{"formula": "ordered W0.5Mo0.5O2", "sg": "No. 187", "case": "(0001) in-plane biaxial strain of -1%", "xc": "PET-OMat-S+D3(BJ) (machine-learned potential)", "atomic volume [A^3/atom]": 11.4}
{"formula": "SnPbSeTe", "sg": "No. 123", "case": "-3% strain applied along the [001] axis", "xc": "rev-vdW-DF2", "energy relative to the unstrained structure [meV/atom]": 11.43, "tension-positive uniaxial stress [GPa]": -4.021}
{"formula": "CuO", "sg": "No. 131", "case": "under biaxial strain of -2.25% in the (001) plane, other dimensions fixed", "xc": "DFT-PBE", "nearest-neighbor distance averaged over all atoms [Å]": 1.941, "shortest bond length from Cu to its first coordination sphere [Å]": 1.941, "first-shell Cu bond distance (max.) [Å]": 1.941}
{"formula": "HfGeSi", "sg": "No. 3", "case": "at a pressure of 8 GPa", "xc": "RPBE", "remark": "doubtful", "average DOS within approximately ±0.4 eV of the Fermi level [states/eV per atom]": 0.297}
{"formula": "HfZr2N3", "sg": "No. 12", "case": "-1% strain applied along the [001] axis", "xc": "DFT-r2SCAN", "first-shell Zr bond distance (max.) [Å]": 2.330, "average strain perpendicular to the loading direction [%]": 0.274}
{"formula": "CrTeO6", "sg": "No. 31", "case": "in the MoTeO6 lattice", "xc": "LAK", "remark": "doubtful", "average DOS within approximately ±0.4 eV of the Fermi level [states/eV per atom]": 0.393}
{"formula": "CrNbO4", "sg": "Pmn21", "xc": "DFT-r2SCAN", "net spin moment [μB/atom]": 0.50}
{"formula": "MoTiSi2", "sg": "No. 187", "xc": "DFT-PBE", "lowest zone-centre optic mode frequency (negative when imaginary) [cm-1]": 171.7}
{"formula": "Ge5C3", "sg": "No. 215", "xc": "DFT (LDA)", "lowest zone-centre optic mode frequency (negative when imaginary) [cm-1]": 150.8}
{"formula": "normal spinel MgGa2O4", "xc": "DFT (LDA)", "unit cell dimension a [Å]": 8.286, "density ρ [g cm⁻³]": 5.319, "nearest-neighbor distance averaged over all atoms [Å]": 1.962, "shortest bond length from Mg to its first coordination sphere [Å]": 1.953, "first-shell Mg bond distance (max.) [Å]": 1.953, "experiment": "a = 8.295 Å (spinel), density 5.298 g/cm³ (spinel, X-ray density)"}
{"formula": "Sr2BiTaO6", "sg": "Pmm2", "case": "at 4 GPa", "xc": "DFT-r2SCAN", "theoretical direct band gap [eV]": 2.616}
{"formula": "Co2Ni3Si10", "sg": "No. 139", "case": "(001) in-plane biaxial strain of -1.5%", "xc": "GFN1-xTB (tight binding)", "energy relative to the unstrained structure [meV/atom]": 1.869, "⟨σ∥⟩ (tension positive) [GPa]": -0.881}